Formula, Symmetry, Functional, Result, experiment
Sc₂SiBSe, P6̄m2, r2SCAN meta-GGA, density 4.37 g cm⁻³; atomization energy per atom 5.46 eV/atom; total density of states (TDOS) at EF 0.331 per eV per atom, -
Hf₃LiN₄, I4/mmm, r2SCAN meta-GGA, density 11.17 g cm⁻³; ΔE vs. competing phases 13 meV per atom; atomization energy per atom 6.79 eV/atom; total density of states (TDOS) at EF 0.13 per eV per atom, -
Zr₂₁Al₇Zn₂N₃₃, Cm, r2SCAN meta-GGA, density 5.83 g cm⁻³; ΔE vs. competing phases 64 meV per atom; atomization energy per atom 6.53 eV/atom; total density of states (TDOS) at EF 0.20 per eV per atom, -
ReWVSe₃S₃, P6₃, r2SCAN+rVV10, density 7.30 g cm⁻³; ΔE vs. competing phases 12 meV per atom; atomization energy per atom 5.07 eV/atom, -
Ru2AlGe2, P-4c2, r2SCAN+rVV10, density 8.24 g cm⁻³; ΔE vs. competing phases 175 meV per atom; atomization energy per atom 5.36 eV/atom; total density of states (TDOS) at EF 0.86 per eV per atom, -
Al₂KGeAs, P2₁/c, r2SCAN+rVV10, density 3.33 g cm⁻³; ΔE vs. competing phases -33 meV per atom; atomization energy per atom 3.55 eV/atom, -
LuTh2Si6C2N9, P4bm, r2SCAN meta-GGA, density 6.43 g cm⁻³; ΔE vs. competing phases 47 meV per atom; atomization energy per atom 6.37 eV/atom, -
Y₂CaS₃, C2/m, r2SCAN meta-GGA, density 4.03 g cm⁻³; ΔE vs. competing phases 16 meV per atom; atomization energy per atom 5.51 eV/atom; total density of states (TDOS) at EF 0.35 per eV per atom, -
trirutile WV₂O₆, -, r2SCAN+U, density 6.61 g cm⁻³; ΔE vs. competing phases -35 meV per atom, density 6560 kg/m³
Zr₈N₇, Fm3̄m, r2SCAN meta-GGA, density 7.11 g cm⁻³; ΔE vs. competing phases 12 meV per atom; atomization energy per atom 7.10 eV/atom; total density of states (TDOS) at EF 0.44 per eV per atom, -
La₄O₃N, Pm3̄m, r2SCAN meta-GGA, density 7.36 g cm⁻³; ΔE vs. competing phases 16 meV per atom; atomization energy per atom 6.34 eV/atom; total density of states (TDOS) at EF 0.37 per eV per atom, -
Ca3Zr2Ta2O12, P-1, r2SCAN meta-GGA, density 5.76 g cm⁻³; ΔE vs. competing phases 40 meV per atom; atomization energy per atom 6.96 eV/atom, -